First-principles data

Crystal  Space group  System  Method  Volume [Å³/atom]
ThTeF₂  Pmmn  -  DFT (PBEsol)  18.9
B20 RuGe  -  +1.5% biaxial strain in the (111) plane  PET-OMat-S (machine-learned potential)  14.9
Sc2ZnIn  P4/mmm  -  DFT (r2SCAN)  20.3
TiMoS4  R3m  -2.4% uniaxial strain along [1-100]  BEEF-vdW  19.8